DFT results

Within DFT (r2SCAN), a neutral vacant nitrogen site in LaRu$_{2}$AsN (Cmcm) (under nitrogen-rich conditions) is found to have a defect formation enthalpy ΔH$_{f}$ of 2.3 eV.
A neutral Cu vacancy in Cu2CdGeSeS3 (Cm) (Cu-rich) was studied in DFT (r2SCAN), where its defect formation enthalpy ΔH$_{f}$ equals 0.5 eV.
A neutral vacant carbon site in Zr$_{5}$TaC$_{6}$ (C2/m) (under carbon-rich conditions) was studied in DFT (r2SCAN), where its defect formation enthalpy ΔH$_{f}$ equals 1.1 eV.
A neutral Ir vacancy in FeIr3 (Pm-3m) (Ir-rich) was studied in DFT (r2SCAN), where its defect formation enthalpy ΔH$_{f}$ equals 1.8 eV.
A neutral N vacancy in Sr4GeN4 (P21/c) (N-rich) was studied in DFT (r2SCAN), where its defect formation enthalpy ΔH$_{f}$ equals 1.7 eV.
Within DFT (r2SCAN), a neutral vacant zinc site in Th$_{2}$AuZn$_{3}$ (Fmmm) (under zinc-rich conditions) is found to have a defect formation enthalpy ΔH$_{f}$ of 1.3 eV.
Within DFT (r2SCAN), a neutral vacant nitrogen site in La$_{2}$AlN$_{3}$ (C2/c) (under nitrogen-rich conditions) is found to have a defect formation enthalpy ΔH$_{f}$ of 3.6 eV.
A neutral vacant tellurium site in GeSiTe$_{3}$ (P$\bar{3}$1m) (under tellurium-rich conditions) was studied in r2SCAN+rVV10, where its defect formation enthalpy ΔH$_{f}$ equals 1.5 eV.